DFT results

PBE0-D3(BJ)//ωB97X-D3(BJ) gives the gas-phase dissociation SnCl4(thf) → SnCl4 + THF (thf: tetrahydrofuran) (remark: not checked against measurements) a bond strength (BDE, 0 K) of 0.50 eV. r2SCAN-D4//ωB97X-D3(BJ) predicts that the gas-phase dissociation SiMe2F(NHSiMe3) → SiMeF(NHSiMe3) + CH3 (remark: not checked against measurements) has a bond strength (BDE, 0 K) of 3.74 eV. r2SCAN-D4//ωB97X-D3(BJ) gives the gas-phase dissociation Ge(allyl)2 → Ge(allyl) + allyl (remark: not checked against measurements) a bond strength (BDE, 0 K) of 1.77 eV. PBE0-D3(BJ)//ωB97X-D3(BJ) gives the loss of SiH₃ from SbH₂(SiH₃) to give SbH₂ in the gas phase (remark: not checked against measurements) a bond strength (BDE, 0 K) of 2.44 eV. B2GP-PLYP-D3(BJ)//ωB97X-D3(BJ) predicts that the loss of NH₂ from Ta(NH₂)₄ to give Ta(NH₂)₃ in the gas phase (remark: not checked against measurements) has a bond strength (BDE, 0 K) of 3.94 eV. PBE0-D3(BJ)//ωB97X-D3(BJ) predicts that the unimolecular decomposition of TeOCl(g) to TeO(g) and Cl(g) (remark: not checked against measurements) has a bond strength (BDE, 0 K) of 2.60 eV. B2GP-PLYP-D3(BJ)//ωB97X-D3(BJ) gives the loss of CO from RuH(CO) to give RuH in the gas phase (remark: not checked against measurements) a bond strength (BDE, 0 K) of 2.37 eV. r2SCAN-D4//ωB97X-D3(BJ) gives the gas-phase dissociation iBu → CH3CH(CH)CH3 + H (parent molecule: isobutyl radical) (remark: not checked against measurements) a bond strength (BDE, 0 K) of 4.47 eV.